Within GGA-PBEsol, 4H-SiC (+1% isotropic strain within the (11-20) plane) is found to have an energy relative to the unstrained cell of 3.453 meV/atom and a mean in-plane stress, positive in tension of 5.351 GPa.
Within MACE-MPA-0+D3(BJ) (machine-learned potential), Se (P3_121, trigonal) (+1.5% strain along [0001], no Poisson relaxation) (remark: doubtful: it relaxed to a cell whose proportions differ from the given one's by over 8%) is found to have an energy relative to the unstrained cell of 0.984 meV/atom and a uniaxial stress, positive in tension of 0.729 GPa.
zincblende CdTe (F-43m, cubic) (-0.5% [111] uniaxial strain) was studied in r²SCAN+D3(BJ), where its energy relative to the unstrained cell equals 0.182 meV/atom and its uniaxial stress, positive in tension equals -0.262 GPa.
Within HSE, C1 Sn1 (R3m, rhombohedral) (+1.5% isotropic strain within the (0001) plane) (remark: doubtful: it includes the strain energy of another functional's geometry) is found to have an energy relative to the unstrained cell of 18.65 meV/atom.
Within rigid-ion Morse (force field), Al2O3 (R3m) (+0.75% biaxial strain in the (0001) plane) is found to have an energy relative to the unstrained cell of 1.639 meV/atom and a mean in-plane stress, positive in tension of 3.915 GPa.
As1 In4 P2 Sb1 (P-4m2, tetragonal) (+1.5% isotropic strain within the (001) plane) was studied in PBE+D3(BJ), where its energy relative to the unstrained cell equals 2.832 meV/atom and its mean in-plane stress, positive in tension equals 1.030 GPa.
Within GGA-PBE, KNaTa2O6 (P4/mmm) (+1.2% biaxial strain in the (110) plane) is found to have an energy relative to the unstrained cell of 3.983 meV/atom and a mean in-plane stress, positive in tension of 4.300 GPa.
Within GGA-PBE, Cu2 O1 (Pn-3m, cubic) (shear strain of +2.25% between the [001] and [110] directions) is found to have an energy relative to the unstrained cell of 0.166 meV/atom and a shear stress of 0.166 GPa.
fcc Ni ((111) biaxial strain, ε∥ = -1.5%, ε⊥ = 0) was studied in MEAM (force field), where its energy relative to the unstrained cell equals 7.562 meV/atom and its mean in-plane stress, positive in tension equals -7.718 GPa.
NaYAsBr (P4/mmm) (-1% biaxial strain in the (001) plane) was studied in optB88-vdW, where its energy relative to the unstrained cell equals 2.446 meV/atom and its mean in-plane stress, positive in tension equals -1.575 GPa.
Within PET-OMat-S (machine-learned potential), WGeSi (I4mm) (-3% biaxial strain in the (001) plane, other dimensions held) is found to have an energy relative to the unstrained cell of 42.31 meV/atom and a mean in-plane stress, positive in tension of -16.60 GPa.
Cd3 Ga2 O8 Sn1 (Cm, monoclinic) ((001) biaxial strain, ε∥ = +2.4%, ε⊥ = 0) was studied in LDA, where its energy relative to the unstrained cell equals 15.05 meV/atom and its mean in-plane stress, positive in tension equals 7.962 GPa.